Calculated properties

When substitutional Rh on the Al site (Rh_Al) in ordered AlSb0.75As0.25 [P-43m] (alloy with ordered site occupancies) is calculated with DD-RSH-CAM, the shortest Rh–As bond length, q = -2 is 2.47 Å and the Rh displacement from the ideal lattice site, charge state -2 is 0.24 Å.